{"formula": "wurtzite CoO(0001) with 5.7 bridging OH per nm² (a model of cobalt's native oxide) versus amorphous SiO2 with 4.1 OH per nm²", "case": "initial uptake of tricarbonyl(trimethylenemethane)ruthenium after the inhibitor acetic acid (100 Pa; a layer with a one-molecule gap in each cell wherever it stays), precursor partial pressure 10 Pa", "xc": "transition-state theory on r2SCAN+rVV10 (no better than guessing on published processes)", "remark": "this method missed its lab check on sticking probabilities; first steps on ideal surfaces, not a film's selectivity; one patch of a glass that a learned potential made; the limits are for a further step that takes 1 s or no time; the reference surface relaxed to a lower form; the slab has a lower form; this approach missed its lab check on selectivity; uptake on oxidised Co may be too high", "lower bound on log₁₀(r_Co,ox/r_SiO₂) for oxidized Co at 250 °C": -0.9, "log10(r_ox-Co/r_SiO₂) upper bound (250 °C)": 1.4}